DFT results

Interstitial Cl at the 1/2⟨110⟩ 60° dislocation in Pt (space group Fm-3m) (Burgers vector 1/2⟨110⟩, line along ⟨110⟩, glide plane (111), one defect per 8.3 Å of line) was studied in GGA-PBEsol, where its nearest-neighbor distance of Cl at the dislocation core equals 2.34 Å, its Löwdin atomic charge of Cl at the dislocation core equals 0.00 e, its lowest-energy site to core center distance equals 1.9 Å and its percentage excess in Voronoi volume at its preferred site in the pristine core equals 5.4 %.